{"formula": "Ba₂Pd₃AgSb₄", "sg": "P4̄m2", "xc": "r2SCAN+rVV10", "elastic constant (C11) [GPa]": 113, "elastic constant (C12) [GPa]": 51.2, "elastic constant (C13) [GPa]": 64.1, "elastic constant (C33) [GPa]": 112, "elastic constant (C44) [GPa]": 31.7, "elastic constant (C66) [GPa]": 27.1}
{"formula": "La₈Mg₂Al", "sg": "C2/m", "xc": "DFT (r2SCAN)", "elastic constant (C44) [GPa]": 18.0, "elastic constant (C55) [GPa]": 11.5, "elastic constant (C66) [GPa]": 16.6, "elastic constant (C15) [GPa]": -4.8, "elastic constant (C25) [GPa]": 7.8, "elastic constant (C35) [GPa]": -2.8}
{"formula": "La₆ScZn₂", "sg": "C2/m", "xc": "DFT (r2SCAN)", "elastic constant (C11) [GPa]": 56.3, "elastic constant (C12) [GPa]": 22.5, "elastic constant (C13) [GPa]": 23.4, "elastic constant (C22) [GPa]": 57.5, "elastic constant (C23) [GPa]": 21.5, "elastic constant (C33) [GPa]": 54.8}
{"formula": "Ba₃Cr(BO₃)₃", "sg": "R3̄", "xc": "r2SCAN+U", "elastic constant (C15) [GPa]": 11.3}
{"formula": "ordered Zr₀.₅Ti₀.₅PdSn", "sg": "Pm", "xc": "DFT (r2SCAN)", "elastic constant (C44) [GPa]": 64.5, "elastic constant (C55) [GPa]": 64.8, "elastic constant (C66) [GPa]": 45.9, "elastic constant (C15) [GPa]": 0.1, "elastic constant (C25) [GPa]": 0.0, "elastic constant (C35) [GPa]": -0.2}
{"formula": "Sm₂ThS₅", "sg": "Pnma", "xc": "DFT (r2SCAN)", "elastic constant (C11) [GPa]": 112, "elastic constant (C12) [GPa]": 52.6, "elastic constant (C13) [GPa]": 52.8, "elastic constant (C22) [GPa]": 152, "elastic constant (C23) [GPa]": 48.0, "elastic constant (C33) [GPa]": 128}
{"formula": "Fe₆CoRh", "sg": "P4/mmm", "xc": "DFT (r2SCAN)", "elastic constant (C11) [GPa]": 337, "elastic constant (C12) [GPa]": 106, "elastic constant (C13) [GPa]": 156, "elastic constant (C33) [GPa]": 286, "elastic constant (C44) [GPa]": 113, "elastic constant (C66) [GPa]": 68.0}
{"formula": "C₁₂H₁₄CoF₂N₂O₈", "sg": "C2/m", "xc": "r2SCAN+rVV10", "elastic constant (C11) [GPa]": 36.9, "elastic constant (C12) [GPa]": 13.5, "elastic constant (C13) [GPa]": 29.8, "elastic constant (C22) [GPa]": 25.9, "elastic constant (C23) [GPa]": 13.2, "elastic constant (C33) [GPa]": 54.7}